Mo2Ca3Si3O12 in Ia-3d, #230, evaluated at temperature T = 600 K / r2SCAN+U / phonon frequency below which 50% of the heat is carried: 73 cm⁻¹ / phonon frequency below which 90% of the heat is carried: 213 cm⁻¹
2H-SnS2 in P-3m1, #164, point defect N_S, growth conditions most conducive to defect formation / r2SCAN+rVV10 with HSE06 band edges / formation energy for E_F in the middle of the band gap: 3.20 eV
IrAg2Ca2O6 in C2/m, #12 / r2SCAN with spin–orbit coupling / orbital moment per Ir atom for M ∥ [0.69 0 1]: -0.025 μ_B / orbital moment per Ir atom for M ∥ [1 0 −0.53]: -0.007 μ_B
RbAuBrCl2 in C2/m / r2SCAN+rVV10 shifted to the HSE06 gap / α_direct at λ = 589 nm: 42 per μm
PtFe7 in Im-3m, #229 / PBEsol / majority-spin plasma energy: 4.5 eV / N(E_F) for majority spin: 0.26 per eV per atom / λ (majority spin): 0.093 / majority-spin transport electron-phonon coupling constant: 0.10 / spin-resolved plasma frequency (minority channel): 3.0 eV / minority-spin density of states at the Fermi level: 0.38 per eV per atom
Sr2Eu(PO4)2 in R-3m / r2SCAN+U / Curie temperature (Tc): 0.39 K / T_MFA: 0.59 K / Weiss temperature: 0.59 K / spin wave (SW) bandwidth W_SW: 0.064 meV / spin-wave stiffness: 0.16 meV Å² / exchange stiffness parameter: 0.00 pJ/m
Fe3Ni3Ga2 in Pmmm / r2SCAN with spin–orbit coupling / anisotropy constant K: 0.16 MJ/m³ / magnetic anisotropy ΔE: 0.024 meV per magnetic atom
PuAuI6 in P-1, #2 / r2SCAN+rVV10 / electric field gradient V_zz at Au: 13.3 ×10²¹ V/m² / EFG asymmetry parameter η at the Au site: 0.04 / absolute value of eQV_zz/h at the gold nucleus: 176 MHz / highest Au NQR frequency: 87.9 MHz
HfNi2Si2 deposited on AlGaN2(10-10) / r2SCAN / areal energy density of the interface: 1.46 J/m^2
SrAu2Al2 in I4/mmm / r2SCAN / electric field gradient V_zz at Au: 0.92 ×10²¹ V/m² / EFG asymmetry parameter η at the Au site: 0.00
Sn(100) on KCl(001) (rock salt structure) / r2SCAN+rVV10 / interfacial separation: 3.50 angstrom
Zn2PdSc8 in C2/m, #12 / r2SCAN / Curie temperature (Tc): 43 K